First-principles data

crystal, case, functional, remark, "average cant angle of the tails, measured from the surface normal [degrees]"
hydrogen-terminated silicon (100) 2×1 surface with one hydrogen atom on every dimer atom, "ordered monolayer of the alkene C8H3F5 (Si-H* + R-CH=CH2 → Si-CH2CH2R*, R = pentafluorophenyl), 3.38 molecules per nm², 2 per cell", rev-vdW-DF2, this kind of calculation missed its lab check; such tilts were far too large, 27
adsorbate-free Mo(110) surface, "ordered monolayer of the phosphonic acid C11H25O4P (R-PO(OH)2 → RPO3H* + ½ H2, R = 11-hydroxyundecyl), 4.09 molecules per nm², 2 per cell", rev-vdW-DF2, this kind of calculation missed its lab check; such tilts were far too large, 46
adsorbate-free W(110) surface, "ordered monolayer of the thiol C7H8S (R-SH → RS* + ½ H2, R = benzyl), 4.72 molecules per nm², 2 per cell", rev-vdW-DF2, this kind of calculation missed its lab check; such tilts were far too large, 29
bare monoclinic HfO2(-111) substrate, "ordered monolayer of the phosphonic acid C11H26NO3P (R-PO(OH)2 → RPO3H* + H*, R = 11-aminoundecyl, H* on a surface anion), 4.58 molecules per nm², 2 per cell", rev-vdW-DF2, "this kind of calculation missed its lab check; such tilts were far too large; a proton has passed between the heads, so the equation gives their average form", 35.5
pristine α-Al2O3(0001), "ordered monolayer of the phosphonic acid C6H6F9O3P (R-PO(OH)2 → RPO3H* + H*, R = 1H,1H,2H,2H-perfluorohexyl, H* on a surface anion), 2.04 molecules per nm², 2 per cell", rev-vdW-DF2, "this kind of calculation missed its lab check; such tilts were far too large; protons moved, so the layer isn't quite the equation's product; includes a rearrangement of the surface", 69
bare rutile SnO2(110), "ordered monolayer of the thiol C4H10S (R-SH → RS* + H*, R = butyl, H* on a surface anion), 3.11 molecules per nm², 2 per cell", rev-vdW-DF2, this kind of calculation missed its lab check; sensitive to the slab's thickness; such tilts were far too large, 55.5
adsorbate-free Ru(0001) surface, "ordered monolayer of the phosphonic acid C6H7O3P (R-PO(OH)2 → RPO3H* + ½ H2, R = phenyl), 4.54 molecules per nm², 2 per cell", rev-vdW-DF2, this kind of calculation missed its lab check; such tilts were far too large, 4.5
clean Cu2O(111) surface, "ordered monolayer of the phosphonic acid C7H9O3P (R-PO(OH)2 → RPO3H* + H*, R = benzyl, H* on a surface anion), 4.84 molecules per nm², 3 per cell", rev-vdW-DF2, "this kind of calculation missed its lab check; such tilts were far too large; a non-stoichiometric surface may be more stable; not every molecule is bonded to the surface; protons moved, so the layer isn't quite the equation's product; includes a rearrangement of the surface", 26
bare monoclinic ZrO2(-111) substrate, "ordered monolayer of the thiol C8H18S (R-SH → RS* + H*, R = octyl, H* on a surface anion), 4.51 molecules per nm², 2 per cell", rev-vdW-DF2, "this kind of calculation missed its lab check; such tilts were far too large; protons moved, so the layer isn't quite the equation's product", 40.5
adsorbate-free Ag(111) surface, "ordered monolayer of the thiol C12H10S (R-SH → RS* + ½ H2, R = biphenyl-4-yl), 4.63 molecules per nm², 2 per cell", rev-vdW-DF2, this kind of calculation missed its lab check; without the metal adatoms that real thiolates bind; such tilts were far too large, 25
α-quartz SiO2(0001) with 9.7 geminal silanols per nm², "ordered monolayer of the silanetriol C12H12O3Si (O-H* + R-Si(OH)3 → O-Si(OH)2R* + H2O, R = biphenyl-4-yl), 4.87 molecules per nm², 2 per cell", rev-vdW-DF2, this kind of calculation missed its lab check; such tilts were far too large; the silanes aren't cross-linked; includes a rearrangement of the surface, 18.5
adsorbate-free Cu(100) surface, "ordered monolayer of the phosphonic acid C11H25O3P (R-PO(OH)2 → RPO3H* + ½ H2, R = undecyl), 4.51 molecules per nm², 2 per cell", rev-vdW-DF2, this kind of calculation missed its lab check; such tilts were far too large, 38.5
bare (101) surface of anatase TiO2, "ordered monolayer of the thiol C4H10S (R-SH → RS* + H*, R = butyl, H* on a surface anion), 5.17 molecules per nm², 2 per cell", rev-vdW-DF2, "this kind of calculation missed its lab check; such tilts were far too large; protons moved, so the layer isn't quite the equation's product", 21.5
clean TiN(100) surface, "ordered monolayer of the amine C18H39N (R-NH2 → RNH2*, R = octadecyl), 4.48 molecules per nm², 2 per cell", rev-vdW-DF2, this kind of calculation missed its lab check; such tilts were far too large, 37.5
β-Si3N4(0001) surface with 6.0 OH/nm² and 6.0 NH/nm², "ordered monolayer of the silanetriol C6H8O3Si (O-H* + R-Si(OH)3 → O-Si(OH)2R* + H2O, R = phenyl), 4 molecules per nm², 2 per cell", rev-vdW-DF2, this kind of calculation missed its lab check; such tilts were far too large; the silanes aren't cross-linked, 27